a shorted capacitor of polar (Pca21) Hf0.5Zr0.5O2 (111) between Rh(111) electrodes, 6 cation planes thick, ordered alloy, fcc Rh strained to fit the film, abrupt single-domain model, polarization counted from cubic fluorite, with 1/2 H added for each outermost cation at its top interface, polarized away from the top interface | PBEsol on r2SCAN+rVV10 geometries (remark: not checked against measurements) | Φ_n(top interface) − Φ_n(stoichiometric top interface) 0.10 eV
halite-structure MgO with 2 Ga plus 2 Li on the Mg sublattice, 16 formula units per cell, lowest-energy arrangement found, stress-free relaxation, SG P4/mmm, pseudocubic axes chosen so a ≤ b ≤ c, single domain at 0 K with strain fixed | DFT-PBEsol (remark: the same calculation in r2SCAN+rVV10 missed its lab check; r2SCAN+rVV10 misses the rise in permittivity seen in real (Be,Mg)O films) | average total (electronic + ionic) dielectric constant 12.7 | static dielectric constant along a 14.3 | b-axis static k value 11.9 | static permittivity ε_c 11.9
non-crystalline Ga-Zn oxide of metal composition Ga:Zn = 1:2, Zn atom (bonded to 4 O; 2.62 Å from the defect) at an O vacancy holding two H (charge +2; as one H on metal and a hydroxyl; the missing O was bonded to 2 Ga and 1 Zn; nearest metals Ga at 1.9 Å, Ga at 1.9 Å, Ga at 2.9 Å, Zn at 3.0 Å and Zn at 3.3 Å) | DFT-r2SCAN (remark: not checked against measurements; a learned potential made the glass; without the cell's charged background, about 0.2 eV higher per unit of positive charge; with the core hole its sign may differ) | Zn 1s binding energy shift in the initial-state approximation, relative to the Zn mean in the pristine film 0.54 eV | initial-state Zn 1s core-level shift (CLS) from the same atom's binding energy in the pristine structure 0.51 eV
HO₂⁻-mediated cleavage of the Si-N bond of the silicon nitride cluster model Si(NH₂)₂(OH)-NH₂ in water, the O-O bond of HO₂⁻ staying intact, plus 3 explicit H2O, etchant conc. 1 M, proceeding associatively | DLPNO-CCSD(T)/CBS//B3LYP-D4 plus ωB97M-V/SMD solvation (remark: this method missed its lab check) | ΔG of the reactant complex vs. separated reactants (25 °C) 3.7 kJ mol⁻¹ | Gibbs free energy of the first transition state (Si-O bond formation) relative to the separated reactants at 25 °C 40.6 kJ mol⁻¹ | Gibbs free energy of the first intermediate (adduct) relative to the separated reactants at 25 °C 17.8 kJ mol⁻¹ | relative Gibbs energy of TS2 (hydrogen transfer, 25 °C, separated reactants as zero) 33.3 kJ mol⁻¹ | relative Gibbs energy of the adduct INT2 (25 °C, separated reactants as zero) 8.2 kJ mol⁻¹ | relative Gibbs energy of the third transition state (hydrogen transfer, 25 °C, separated reactants = 0) 16.1 kJ mol⁻¹